MgIrGe (Pnma) by r2SCAN -> interband ε2 (3 eV) 11, interband ε2 (5 eV) 9.2
InSn$_{4}$ (Immm) by r2SCAN -> interband ε2 (0.5 eV) 117, interband ε2 (0.75 eV) 50, interband ε2 (1 eV) 36, interband ε2 (1.25 eV) 32, interband ε2 (1.5 eV) 34, interband ε2 (2 eV) 29